When OsScB2(210) in Pnma is calculated with r²SCAN, the work function Φ is 4.50 eV.
When Al4Fe3Mn(103) in P4/mmm is calculated with r²SCAN, the work function Φ is 4.50 eV.
When the (012) surface of NaZnSb2 in Pmmn is calculated with r2SCAN+rVV10, the work function Φ is 4.57 eV.
When NiSrGe2(100) in Cmcm (without spin polarization) is calculated with r²SCAN, the work function Φ is 3.63 eV.
When CoNbSi(101) in Pnma (without spin polarization) is calculated with r²SCAN, the work function Φ is 4.04 eV.
When the (20-1) surface of Zr4N in P2/m is calculated with r²SCAN, the work function Φ is 3.71 eV.
When Zn4Cu4Sr3(103) in Immm is calculated with r²SCAN, the work function Φ is 2.82 eV.
We ran r²SCAN on Nb2HfC3(10-12) in P-3m1 and found that its work function Φ is 3.49 eV.